Computed values

Q: What does MACE-MPA-0 (machine-learned potential) give for KCo₂In₉ (space group P6/mmm)?
A: The enthalpy of formation is -0.06 eV per atom.

Task: estimate the revPBE result for PbZnS2 (space group P3m1).
Answer: enthalpy of formation -0.49 eV per atom

Task: estimate the GGA-PBE result for Ag₅AuSn₂ (space group Pm) (remark: doubtful: it includes the strain energy of another functional's geometry).
Answer: enthalpy of formation -0.02 eV per atom

Task: estimate the GGA-PBE result for TiIrPd₂Si₄ (space group Pm) (remark: doubtful: it includes the strain energy of another functional's geometry).
Answer: enthalpy of formation -0.46 eV per atom

Q: What does SevenNet-l3i5 (machine-learned potential) give for CrMoN2 (space group Cc)?
A: The enthalpy of formation is -0.48 eV per atom.

Q: What does LDA give for double perovskite Ba₂ZnMoO₆?
A: The enthalpy of formation is -2.72 eV per atom.

Task: estimate the GGA-PBEsol result for Sr₂ZrTiO₆ (space group Fm3̄m).
Answer: enthalpy of formation -3.32 eV per atom

Q: What does LAK give for RuCo₂PtSi₈ (space group R3m) (remark: doubtful: it includes the strain energy of another functional's geometry)?
A: The enthalpy of formation is -0.22 eV per atom.

Q: What does GGA-PBEsol give for VSe (space group Fm3̄m) (relaxed from the rocksalt structure) (remark: not the ground state)?
A: The enthalpy of formation is -0.31 eV per atom.

Q: What does LDA give for Ni₂AlSb (space group Pmn2₁) (remark: doubtful: it includes the strain energy of another functional's geometry)?
A: The enthalpy of formation is -0.32 eV per atom.

Q: What does GGA-PBE give for BaSnTi₂O₆ (space group P4/mmm)?
A: The enthalpy of formation is -2.77 eV per atom.

Task: estimate the LDA result for MoSTe (space group P6₃mc).
Answer: enthalpy of formation -0.67 eV per atom

Q: What does GGA-PBEsol give for Cu₂GaAlO₄ (space group P2/m)?
A: The enthalpy of formation is -1.77 eV per atom.

Q: What does GGA-PBEsol give for Ca₃Y₃Sn₂ (space group Pmmm)?
A: The enthalpy of formation is -0.42 eV per atom.

Task: estimate the r²SCAN result for Au₄NF (space group I4̄m2) (remark: doubtful).
Answer: enthalpy of formation 0.39 eV per atom

Task: estimate the PET-MAD-S 1.6 (machine-learned potential) result for InBSb2 (space group R3m).
Answer: enthalpy of formation 0.33 eV per atom

Task: estimate the rev-vdW-DF2 result for AgBiNCl (space group R3m).
Answer: enthalpy of formation 0.08 eV per atom

Q: What does LAK give for ZrMoN₂ (space group P3m1) (remark: doubtful: it includes the strain energy of another functional's geometry)?
A: The enthalpy of formation is -0.83 eV per atom.

Q: What does LDA give for Mo₂SeTe₃ (space group P3m1)?
A: The enthalpy of formation is -0.35 eV per atom.

Q: What does r²SCAN give for Cu₅CdO₆ (space group Cm) (remark: doubtful: it includes the strain energy of another functional's geometry)?
A: The enthalpy of formation is -0.65 eV per atom.

Task: estimate the rVV10 result for GeScSbTe₄ (space group R3m).
Answer: enthalpy of formation -0.28 eV per atom

Q: What does GGA-PBE give for Ge₆SSe₂Te₃ (space group C2/m)?
A: The enthalpy of formation is -0.12 eV per atom.

Q: What does PBE+U give for CaCu₂VF₈ (space group I4̄)?
A: The enthalpy of formation is -2.74 eV per atom.

Task: estimate the GGA-PBEsol result for GaAlSbAs (space group R3m).
Answer: enthalpy of formation -0.23 eV per atom